Simulation summary

| compound | system | functional | remark | result |
|---|---|---|---|---|
| Cl-covered Si(111) | reaction P(SiH3)3(g) + Cl* → P(SiH3)2* + SiH3Cl(g) (exchange with a surface group; the two bonds swap partners) at a surface Si atom, 1.15 nm² cell | HSE06-D3(BJ)//r2SCAN+rVV10 with a CCSD(T) cluster correction | not checked against measurements | E(TS) − E(adsorbed reactants) 3.08 eV; E(TS) − E(separated reactants) 2.66 eV; activation barrier for the reverse reaction, starting from the adsorbed products 2.53 eV; overall kinetic barrier (largest E_later − E_earlier over all pairs of states, counting desorption) 3.08 eV |
| methylated amorphous SiO2 with 2.8 × 10¹⁴ Si-CH3/cm² and 1.4 × 10¹⁴ OH/cm² (SiOCH model) | reaction O-H* + AlEt3 → O-AlEt2* + C2H6 (AlEt3 = triethylaluminium), supercell area of 1.45 nm² | HSE06-D3(BJ)//r2SCAN+rVV10 | r2SCAN+rVV10 missed its lab check on barriers; one patch of a glass that a learned potential made; the slab may have a lower form | ETS − EIS, with the adsorbed state as initial state (IS) 0.33 eV; transition-state energy referenced to the reactants at infinite separation -0.83 eV |